Calculated properties

TiSi₂ (Fddd), random distribution of Al on the Si sublattice, concentration 18% on the silicon sublattice, 11.9 per 100 sites overall; DFT (PBEsol); closest Al···Al contact: 2.61 Å; shortest Al–Ti distance: 2.55 Å; shortest Al–Si distance: 2.52 Å; closest Ti···Ti contact: 3.01 Å; shortest Ti–Si distance: 2.48 Å; closest Si···Si contact: 2.48 Å
O vacancy with added H and OH near the interface of SiO2 on Si(001) (model 2), in the silicon, 0.8 Å away from interface 1; HISS (remark: one site in one model; one charge is only metastable; a lower structure may be missing; the same calculation in HSE06 missed its lab check); trap energy ET − EV for the +2/0 transition, referenced to the Si valence band: -0.30 eV; trap energy ET − EV for the +1/0 transition, referenced to the Si valence band: -1.07 eV